DFT results

## triclinic Al23AsO36 (space group P1)
r2SCAN+rVV10 results
net magnetization: 0.00 μB per atom

## monoclinic PbYBiSe4 (space group P2/m)
r2SCAN+rVV10 results
net magnetization: 0.00 μB per atom

## orthorhombic KAg2AuO2 (space group Ibam)
r2SCAN meta-GGA results
net magnetization: 0.00 μB per atom

## cubic Sc2TcOs (space group Fm-3m)
r2SCAN meta-GGA results
net magnetization: 0.00 μB per atom

## orthorhombic K2AsP2 (space group Fmmm)
r2SCAN+rVV10 results
net magnetization: 0.00 μB per atom

## cubic FeCoAlSi (space group F-43m)
r2SCAN meta-GGA results
net magnetization: 0.00 μB per atom

## tetragonal BiF4 (space group I4/mmm)
r2SCAN+rVV10 results
net magnetization: 0.00 μB per atom

## monoclinic zinc squarate (space group C2/m)
r2SCAN meta-GGA results
net magnetization: 0.00 μB per atom

## orthorhombic In3AsSe3 (space group Amm2)
r2SCANh results
net magnetization: 0.00 μB per atom

## hexagonal KAgCrO4 (space group P63)
r2SCAN+rVV10 results
net magnetization: 0.00 μB per atom

## tetragonal HgGaAlTe4 (space group I-4)
r2SCAN+rVV10 results
net magnetization: 0.00 μB per atom

## rhombohedral Ca3Ag7Ga2 (space group R-3m)
r2SCAN meta-GGA results
net magnetization: 0.00 μB per atom

## Hf2TcOs (space group Fm-3m)
r2SCAN meta-GGA results
net magnetization: 0.00 μB per atom

## orthorhombic TlCuThTe2Se (space group Cmcm)
r2SCAN+rVV10 results
net magnetization: 0.00 μB per atom

## orthorhombic K2Zn3SiAs4 (space group C222)
r2SCAN meta-GGA results
net magnetization: 0.00 μB per atom

## tetragonal Sr2GaNbO6 (space group I4/m)
r2SCANh results
net magnetization: 0.00 μB per atom

## orthorhombic MgRhH (space group Pmma)
r2SCAN meta-GGA results
net magnetization: 0.00 μB per atom

## monoclinic LiLu2Al3C4 (space group Pm)
r2SCAN+rVV10 results
net magnetization: 0.00 μB per atom

## orthorhombic Li2CdF4 (space group Cmmm)
r2SCAN meta-GGA results
net magnetization: 0.00 μB per atom

## tetragonal MgGaSi (space group P4/nmm)
r2SCAN meta-GGA results
net magnetization: 0.00 μB per atom

## orthorhombic ScNiSn (space group Pnma)
r2SCAN meta-GGA results
net magnetization: 0.00 μB per atom

## LaFe4Sb12 (space group Im-3)
r2SCAN meta-GGA results
net magnetization: 0.00 μB per atom

## Li2TbGa (space group Fm-3m)
DFT (PBEsol) results
remark: 4f moments left out
net magnetization: 0.00 μB per atom

## orthorhombic LaAsS (space group Pnma)
r2SCAN+rVV10 results
net magnetization: 0.00 μB per atom